Calculated properties

In2Te3 (space group R-3m) / vdW-DF-cx / near-Fermi-level density of states (DOS, window half-width ≈ 0.2 eV): 0.277 states/eV per atom